Calculated properties

Compound, Symmetry, Theory, Density of states at the Fermi level [per eV per atom]
tetragonal ZnAgZr4, P4/mmm, r²SCAN, 0.81
La3CuAu3, Imm2, r²SCAN, 0.81